Calculated properties

RPBE//rev-vdW-DF2 run on reaction Mo(acac)3(g) + 9 H2O(g) → Mo(s) + 15 CO(g) + 39/2 H2(g), acac: acetylacetonate (remark: this method missed its lab check, putting depositions too far uphill) finished: reaction energy (electronic) = 22.46 eV, reaction free energy at 200 °C with each gas at 1 bar = 1.94 eV, reaction free energy at 300 °C with each gas at 1 bar = -1.38 eV, reaction free energy at 400 °C with each gas at 1 bar = -4.73 eV
rev-vdW-DF2 run on reaction RhH(PF3)4(g) + AlH3(N(CH3)3)(g) → RhAl(s) + N(CH3)3(g) + 4 PF3(g) + 2 H2(g) (remark: this method missed its lab check, putting depositions too far uphill) finished: reaction energy (electronic) = -0.23 eV, reaction free energy at 200 °C with each gas at 1 bar = -3.91 eV, reaction free energy at 300 °C with each gas at 1 bar = -4.61 eV, reaction free energy at 400 °C with each gas at 1 bar = -5.30 eV
optB88-vdW//rev-vdW-DF2 run on reaction Ir(acac)(CO)2(g) + 9/4 N2H4(g) → Ir(s) + 4 CO(g) + 2 H2(g) + 9/4 N2(g) + 3 CH4(g), acac: acetylacetonate (remark: this method missed its lab check, putting depositions too far uphill) finished: reaction energy (electronic) = 0.46 eV, reaction free energy at 200 °C with each gas at 1 bar = -5.95 eV, reaction free energy at 300 °C with each gas at 1 bar = -7.06 eV, reaction free energy at 400 °C with each gas at 1 bar = -8.17 eV
RPBE//rev-vdW-DF2 run on reaction Ru(MeCp)2(g) + 12 HCOOH(g) → Ru(s) + 24 CO(g) + 19 H2(g) (remark: this method missed its lab check, putting depositions too far uphill) finished: reaction energy (electronic) = 25.29 eV, reaction free energy at 200 °C with each gas at 1 bar = 0.36 eV, reaction free energy at 300 °C with each gas at 1 bar = -3.80 eV, reaction free energy at 400 °C with each gas at 1 bar = -7.99 eV
optB88-vdW//rev-vdW-DF2 run on the reaction WOCl4(g) + 2 SiCl4(g) + 7 H2(g) → WSi2(s) + 12 HCl(g) + H2O(g) (remark: this method missed its lab check, putting depositions too far uphill) finished: reaction energy (electronic) = 7.30 eV, reaction free energy at 200 °C with each gas at 1 bar = 5.11 eV, reaction free energy at 300 °C with each gas at 1 bar = 4.61 eV, reaction free energy at 400 °C with each gas at 1 bar = 4.12 eV
rev-vdW-DF2 run on the reaction Al(CH3CH(CH2)CH3)3(g) + RuO4(g) → RuAl(s) + 3/2 CH3CH(CH3)CH3(g) + 3/2 CH3C(CH2)CH3(g) + 2 O2(g) (remark: this method missed its lab check, putting depositions too far uphill) finished: reaction energy (electronic) = 2.01 eV, reaction free energy at 200 °C with each gas at 1 bar = -0.26 eV, reaction free energy at 300 °C with each gas at 1 bar = -0.71 eV, reaction free energy at 400 °C with each gas at 1 bar = -1.15 eV
optB88-vdW//rev-vdW-DF2 run on reaction 6 AlH3(N(CH3)3)(g) + 4 Ti(CH3)Cl3(g) → TiAl2(s) + 3 TiCl4(g) + 4 AlH2(CH3)(g) + 6 N(CH3)3(g) + 5 H2(g) (remark: this method missed its lab check, putting depositions too far uphill) finished: reaction energy (electronic) = 3.16 eV, reaction free energy at 200 °C with each gas at 1 bar = -2.31 eV, reaction free energy at 300 °C with each gas at 1 bar = -3.35 eV, reaction free energy at 400 °C with each gas at 1 bar = -4.38 eV
optB88-vdW//rev-vdW-DF2 run on reaction Ru(tmm)(CO)3(g) + 4 SiHCl3(g) → RuSi(s) + 3 SiCl4(g) + 2 C2H2(g) + 3 CO(g) + 3 H2(g), tmm: trimethylenemethane (remark: this method missed its lab check, putting depositions too far uphill) finished: reaction energy (electronic) = 5.88 eV, reaction free energy at 200 °C with each gas at 1 bar = 1.52 eV, reaction free energy at 300 °C with each gas at 1 bar = 0.73 eV, reaction free energy at 400 °C with each gas at 1 bar = -0.05 eV